rev-vdW-DF2 predicts that an ordered monolayer of the carboxylic acid C19H38O2 (R-COOH → RCOO* + H*, R = octadecyl, H* on a surface anion) on bare wurtzite ZnO(10-10) (4.47 molecules per nm², 3 per cell) (remark: not checked against measurements) has a reaction energy per molecule relative to the uncoated surface and gas-phase molecules (negative = favorable) of -3.41 eV and an area-normalised energy of reaction between the uncoated substrate and the vapour (negative when exothermic) of -15.3 eV/nm².
DFT-HSE06 gives the (Ga_Zr–Ta_Zr) defect complex in m-ZrO2 (charge +1, spin 1/2, about C1 symmetry, nucleus: Zr with 7 O at 2.04 to 2.27 Å, 2.27 Å from the atom with the most spin) (remark: a lower, rearranged state exists; the isotropic part is numerically unsure by about 3 MHz; the isotropic part lacks core polarization) a ⁹¹Zr isotropic hyperfine coupling constant of 9.53 MHz.